Simulation summary

[r2SCAN] ZnBe2N2 [P-3m1], (01-12) surface plane: surface energy = 1.39 J/m²
[r2SCAN] NiIr2O6 [P321], (01-11) surface: surface energy = 1.78 J/m²
[r2SCAN] NiZnP [F-43m], (3 1 1) surface plane, spin polarization neglected: surface energy = 0.93 J/m²
[r2SCAN] CaPb3W4O16 [P-4], (1 1 3) surface plane: surface energy = 0.46 J/m²